First-principles data

[r2SCAN+SOC] Au2In2SnSb (space group P-4m2), Bi substituting for Sb, 1 in 4: substitution energy = 0.09 eV